First-principles data

the reaction CH3NC(CH3)NCH2* + O* → CH3NC(CH3)NCH* + OH* on Co(0001) was studied in harmonic transition-state theory on r2SCAN+rVV10//rev-vdW-DF2 (remark: the same calculation in rev-vdW-DF2 missed its lab check on barriers), where its common logarithm of the rate constant of the forward reaction in s⁻¹ per site, at 200 °C and unit coverages equals 6.7, its common logarithm of the rate constant of the forward reaction in s⁻¹ per site, at 300 °C and unit coverages equals 7.8, its common logarithm of the rate constant of the forward reaction in s⁻¹ per site, at 400 °C and unit coverages equals 8.6 and its log10(k<sub>rev</sub>/s⁻¹) at 300 °C, per site at unit coverages equals 6.2. An H atom (neighbours Ga at 1.67 Å (which has 4 O), In at 2.23 Å (5 O); nearest O at 2.58 and 2.61 Å) at an O vacancy holding one H (charge +1; as H on metal; the missing O was bonded to 1 In, 1 Ga and 1 Zn; nearest metals Ga at 2.0 Å, In at 2.3 Å, Zn at 2.5 Å, Ga at 2.8 Å and Ga at 3.2 Å) in amorphous InGaZnO<sub>4</sub> was studied in LAK on r2SCAN geometries (remark: such values missed their lab check, which had only other elements; a learned potential made the glass), where its nuclear quadrupole coupling constant C_Q of ²H equals 0.058 MHz and its η (EFG) equals 0.13. A gold substitutional on indium in zinc blende indium arsenide was studied in r2SCAN+rVV10 with HSE06 band edges (remark: a charge may not be stable; a further charge may be stable; this method missed its lab check), where its most positive stable charge equals 0.00 e and its lowest value of q among the stable charge states equals -1 e. One F atom captured by the C monovacancy in cubic tantalum carbide in Fm-3m (F coordinated by 6 Ta and 12 C, vacancy formation energy included, F referenced to F<sub>2</sub> gas and removed C to elemental C) was studied in r2SCAN+rVV10 on rescaled r2SCAN geometries (remark: not checked against measurements), where its heat of solution without zero-point correction equals -1.70 eV and its dissolution energy with r2SCAN zero-point correction equals -1.70 eV. the Sb_Rh defect 2.3 Å beneath the Al/Rh-terminated (110) surface of RhAl was studied in r2SCAN+rVV10 on rescaled rev-vdW-DF2 geometries (remark: the same calculation in rev-vdW-DF2 missed its lab check on pure metals; metastable, as a structure with a displaced host atom lies over 1 eV lower), where its Sb-on-Rh defect formation energy E<sub>f</sub> (chemical potentials: gas-phase SbH<sub>3</sub> − 3/2 H<sub>2</sub> for Sb, elemental solid for Rh) equals 2.79 eV and its energy of segregation from the corresponding site 4.3 Å deep to this site (negative if favorable) equals -1.25 eV. layer of O adatoms on the (111) surface of Al<sub>3</sub>Sc with mixed Al-Sc termination (cell cross-section 1.16 nm^2) was studied in RPBE//rev-vdW-DF2 (remark: not checked against measurements; may be far too high, as forms that rebuild the surface were set aside), where its mean formation energy per adsorbate at 14.6 per nm², against O<sub>2</sub>(g) equals -4.18 eV. Within HSE06 on r2SCAN geometries, an O atom (bonded to 4 In; 3.59 Å from the defect) at interstitial H (charge +1; as a hydroxyl; nearest metals In at 2.6 Å, In at 2.6 Å, In at 2.7 Å, In at 2.8 Å and In at 2.8 Å) in amorphous In-Zn oxide (In:Zn = 1:1) (remark: such values missed their lab check; a learned potential made the glass; includes a lasting rearrangement of the glass) is found to have a ¹⁷O quadrupole coupling C_Q (eQV_zz/h) of -1.34 MHz. the gas-phase dissociative ionization e⁻ + Ru(CO)2(PF3) → Ru(CO)(PF3) + CO⁺ + 2 e⁻ was studied in r2SCAN-D4//ωB97X-D3(BJ) (remark: not checked against measurements; a ground state's spin is unsure), where its thermochemical threshold at 0 K equals 15.79 eV.